crystal & symmetry & system & theory & remark & result & measured \\
\hline
rhombohedral ZnGaInO4 & R3m & (11-20) surface, 8.2 Å thick film & r²SCAN+D3(BJ) & - & electron affinity (EA) 4.31 eV & - \\
gamma-TiAl & P4/mmm & (110) surface, 14.0 Å film & DFT-PBEsol & doubtful: it includes the strain energy of another functional's geometry & specific surface energy 1.82 J m-2 & - \\
monoclinic NiHfGeSi & P2_1/m & - & DFT (LDA) & doubtful: it includes the strain energy of another functional's geometry & enthalpy of formation -0.44 eV/atom & - \\
trigonal Cd3S2Se & P3m1 & (11-20) surface, 8.5 Å thick film & DFT (LDA) & doubtful: it includes the strain energy of another functional's geometry & specific surface energy 0.46 J m-2 & - \\
monoclinic HfO2 & P2_1/c & (001) surface, 5.2 Å thick film & DFT-PBEsol & - & electron affinity (EA) 2.89 eV & HfO2 (phase not stated): electron affinity = 2.5 eV \\
2H-ZnS & - & - & PBE+D3(BJ) & doubtful: it includes the strain energy of another functional's geometry & enthalpy of formation -0.88 eV/atom & ZnS (phase not stated): formation enthalpy = -205.98 kJ/mol (298.15 K) \\
GaAl2P3 & Imm2 & Si substituting for P (next to 2 Al and 2 Ga), 1 in 15 & DFT-PBEsol & - & cell length a 3.871 Å; unit-cell edge length b 11.58 Å; length of lattice vector c 5.491 Å; average bond length at the dopant site (4 nearest neighbors) 2.400 Å; change in average atomic volume 0.745 % & - \\
AlBN2 & - & 2D form & DFT-PBEsol & - & electron affinity (EA) 1.50 eV & - \\